Computed values

Compound & Symmetry & System & Functional & Result \\
\hline
Cu$_{2}$ZnSnSe$_{3}$S & Cm & - & PBEsol & lowest zone-center optical phonon frequency (negative if imaginary) 58.22 1/cm \\
EuLaPd$_{2}$Sb$_{2}$ & P$\bar{3}$m1 & - & HSE06 & lowest zone-center optical phonon frequency (negative if imaginary) 46.64 1/cm \\
Eu$_{2}$FeH$_{6}$ & Fm$\bar{3}$m & -0.5% (001) biaxial strain & MACE-MPA-0 (machine-learned potential) & lowest zone-center optical phonon frequency (negative if imaginary) 114.2 1/cm \\
RuRhCdSn & F$\bar{4}$3m & at the lattice parameters of RuRhZnSn & SOGGA11 & lowest zone-center optical phonon frequency (negative if imaginary) 175.2 1/cm \\
CdPb₃TeSSe₂ & Amm2 & - & r2SCAN & lowest zone-center optical phonon frequency (negative if imaginary) 28.58 1/cm \\
ZrHf$_{2}$S$_{2}$Se$_{4}$ & P$\bar{3}$m1 & - & rVV10 & lowest zone-center optical phonon frequency (negative if imaginary) 19.45 1/cm \\
LaAgCdSb$_{2}$ & P3m1 & - & r2SCAN & lowest zone-center optical phonon frequency (negative if imaginary) 42.58 1/cm \\
Ti4PdAg & Cmmm & - & HSE06 & lowest zone-center optical phonon frequency (negative if imaginary) -55.60 1/cm \\
RbZn$_{2}$BO$_{3}$Cl$_{2}$ & R32 & pressurized to 1.5 GPa & r2SCAN & lowest zone-center optical phonon frequency (negative if imaginary) 32.37 1/cm; mean clamped-ion dielectric constant 2.451; zero-frequency electronic refractive index (directional average) 1.565; birefringence (n$_{e}$ − n$_{o}$) -0.010 \\
Li2Mg & Cmcm & - & HSE06 & lowest zone-center optical phonon frequency (negative if imaginary) 69.62 1/cm \\
Cd4HgS4Te & Imm2 & -2% biaxial strain in the (001) plane & PBEsol & lowest zone-center optical phonon frequency (negative if imaginary) 25.65 1/cm \\
Rb$_{3}$AgI$_{4}$ & Cmmm & at the lattice parameters of Rb$_{3}$InI$_{4}$ & r2SCAN & lowest zone-center optical phonon frequency (negative if imaginary) -35.67 1/cm; mean clamped-ion dielectric constant 2.926; zero-frequency electronic refractive index (directional average) 1.710 \\
K$_{2}$Li$_{2}$HfSe$_{4}$ & C2/m & - & HSE06 & lowest zone-center optical phonon frequency (negative if imaginary) 62.13 1/cm \\
MgZnSi2Sb3P & P1 & +1.6% uniaxial strain along [001], other dimensions held & PBEsol & lowest zone-center optical phonon frequency (negative if imaginary) 54.14 1/cm \\
Ga$_{7}$P$_{6}$As & R3m & - & PBEsol & lowest zone-center optical phonon frequency (negative if imaginary) 41.83 1/cm \\
IrRu7 & Fm-3m & - & PBEsol & lowest zone-center optical phonon frequency (negative if imaginary) 113.4 1/cm; electron-phonon coupling constant λ 0.664; electron MFP at 300 K 5.825 nm \\
rhombohedral Ni$_{3}$C & - & - & PET-OMAD-S (machine-learned potential) & lowest zone-center optical phonon frequency (negative if imaginary) 140.5 1/cm \\
HfNi$_{3}$ & Pm$\bar{3}$m & - & PET-OMat-S (machine-learned potential) & lowest zone-center optical phonon frequency (negative if imaginary) 144.6 1/cm \\
Ta$_{2}$Co & I4/mcm & +1% (110) biaxial strain & PBEsol & lowest zone-center optical phonon frequency (negative if imaginary) 99.45 1/cm \\
B$_{4}$PAsSb$_{2}$ & R3m & - & N12 & lowest zone-center optical phonon frequency (negative if imaginary) 80.92 1/cm \\
orthorhombic Cu$_{2}$GeSe$_{3}$ & - & -1% (001) biaxial strain & PET-MAD-S 1.6 (machine-learned potential) & lowest zone-center optical phonon frequency (negative if imaginary) 54.54 1/cm \\
Ni$_{4}$AuGa$_{3}$ & P4/mmm & - & SevenNet-l3i5 (machine-learned potential) & lowest zone-center optical phonon frequency (negative if imaginary) 58.21 1/cm \\
In$_{3}$GaP$_{3}$Sb & R3m & under uniaxial strain of -1.5% in the [1$\bar{1}$00] direction & PBEsol & lowest zone-center optical phonon frequency (negative if imaginary) 36.91 1/cm \\
In$_{5}$NAs$_{3}$Sb & R3m & - & SevenNet-0 (machine-learned potential) & lowest zone-center optical phonon frequency (negative if imaginary) 21.27 1/cm \\